{"compound": "Y5AgIn4", "space_group": "P4/mmm", "method": "DFT-PBEsol", "density of states within about 0.4 eV of the Fermi level [states/eV per atom]": 0.712}
{"compound": "Hf3Si2", "space_group": "P4/mbm", "system": "Ir substituting for Si, 1 in 12", "method": "MGGAC", "density of states within about 0.4 eV of the Fermi level [states/eV per atom]": 0.609}
{"compound": "NbAu3", "space_group": "P4/mmm", "system": "Zn substituting for Au (next to 8 Au and 4 Nb), 1 in 24", "method": "DFT-PBEsol", "density of states within about 0.4 eV of the Fermi level [states/eV per atom]": 0.545}
{"compound": "Al1 Co2 Si2", "space_group": "P-3m1", "system": "Be atom occupying a Si lattice site (BeSi), Be doping level: 25%", "method": "DFT-r2SCAN", "density of states within about 0.4 eV of the Fermi level [states/eV per atom]": 0.576}
{"compound": "SrIn6Ga2", "space_group": "P4/mmm", "system": "Al substituting for Ga, 1 in 8", "method": "DFT-PBEsol", "density of states within about 0.4 eV of the Fermi level [states/eV per atom]": 0.433}
{"compound": "Al3 Mn1 V12", "space_group": "Pmmm", "system": "neutral vanadium vacancy (Vac_V) (site 2 of 5), 32 atoms per supercell", "method": "DFT-HSE06", "density of states within about 0.4 eV of the Fermi level [states/eV per atom]": 0.748}
{"compound": "4Hb-TaS2", "space_group": "P63/mmc", "system": "Au substituting for Ta (site 1 of 2), 1 in 12", "method": "N12", "density of states within about 0.4 eV of the Fermi level [states/eV per atom]": 0.523}
{"compound": "Ag17 Al4 Pd1 Zn2", "space_group": "I4mm", "method": "MS2", "density of states within about 0.4 eV of the Fermi level [states/eV per atom]": 0.310}
{"compound": "CoPdGe2Si2", "space_group": "R3m", "system": "Al substituting for Si (4-fold site), 1 in 8", "method": "DFT-PBEsol", "density of states within about 0.4 eV of the Fermi level [states/eV per atom]": 0.283}
{"compound": "hexagonal Ti3Sn", "system": "Na atom occupying a Sn lattice site (NaSn), 1-in-6 replacement", "method": "vdW-DF-C09", "density of states within about 0.4 eV of the Fermi level [states/eV per atom]": 1.214}
{"compound": "SrPdAg4", "space_group": "F-43m", "method": "TPSS", "remark": "doubtful: the average over energy may be far from the value at the Fermi level itself, and can even change the other way", "density of states within about 0.4 eV of the Fermi level [states/eV per atom]": 0.302}
{"compound": "Ag1 Bi2 Cu1 In12", "space_group": "I4/mmm", "method": "DFT-PBEsol", "density of states within about 0.4 eV of the Fermi level [states/eV per atom]": 0.419, "highest zone-centre vibration of the computed cell [cm⁻¹]": 136.1}
{"compound": "Ba2 O6 Ru1 Sc1", "space_group": "Fm-3m", "system": "La atom occupying a Ba lattice site (LaBa), 1-in-6 replacement", "method": "DFT-PBEsol", "remark": "not the ground state; doubtful", "density of states within about 0.4 eV of the Fermi level [states/eV per atom]": 0.255, "spin polarisation near the Fermi level [%]": -25.74, "net spin moment of the cell [μB]": 7.989}
{"compound": "Ag1 Co2 Ir1", "space_group": "R-3m", "method": "DFT (LDA)", "density of states within about 0.4 eV of the Fermi level [states/eV per atom]": 1.008, "spin polarisation near the Fermi level [%]": -37.24, "largest spin moment on one atom [μB]": 1.674}
{"compound": "rock-salt InP", "space_group": "Fm-3m", "method": "HSE12", "density of states within about 0.4 eV of the Fermi level [states/eV per atom]": 0.389}
{"compound": "Mg5 Sc3", "space_group": "Cmmm", "method": "vdW-DF2", "density of states within about 0.4 eV of the Fermi level [states/eV per atom]": 0.925}
{"compound": "CaNi2", "space_group": "P63/mmc", "method": "DFT-r2SCAN", "density of states within about 0.4 eV of the Fermi level [states/eV per atom]": 0.877}
{"compound": "ordered TiPdIn0.5Ga0.5", "space_group": "P-6m2", "system": "neutral In vacancy (VIn), 36 atoms per supercell", "method": "mBEEF", "density of states within about 0.4 eV of the Fermi level [states/eV per atom]": 0.638}
{"compound": "Cu4 Ni2 Sb7 Sn1", "space_group": "Pm", "method": "SOGGA11", "density of states within about 0.4 eV of the Fermi level [states/eV per atom]": 0.445}
{"compound": "Au1 Ga1 Y2", "space_group": "Amm2", "method": "DFT-r2SCAN", "density of states within about 0.4 eV of the Fermi level [states/eV per atom]": 0.656}
{"compound": "Sb2 V1 Zr6", "space_group": "P31m", "system": "neutral Zr vacancy (Vac_Zr) (11-fold site), 27 atoms per supercell", "method": "DFT-PBEsol", "density of states within about 0.4 eV of the Fermi level [states/eV per atom]": 0.957}
{"compound": "Ca1 In1 Mg1", "space_group": "P31m", "system": "neutral Mg on the In site (MgIn) (next to 3 Ca and 6 Mg), 27 atoms per supercell", "method": "DFT-HSE06", "density of states within about 0.4 eV of the Fermi level [states/eV per atom]": 0.465}
{"compound": "W2Mo2GeSi7", "space_group": "P4mm", "system": "neutral Ge vacancy, 48-atom cell", "method": "DFT-HSE06", "density of states within about 0.4 eV of the Fermi level [states/eV per atom]": 0.201}
{"compound": "W2Ir3RhAl2", "space_group": "I4mm", "method": "DFT-r2SCAN", "density of states within about 0.4 eV of the Fermi level [states/eV per atom]": 0.278, "shear modulus (Hill average) [GPa]": 177.3, "Young's modulus (Hill average) [GPa]": 442.2, "energy of mixing from WRh2Al and WIr2Al in the P4/mmm structure [meV/atom]": -4.531, "Poisson's ratio (Hill average)": 0.247, "longitudinal speed of sound in a polycrystal [km/s]": 5.701}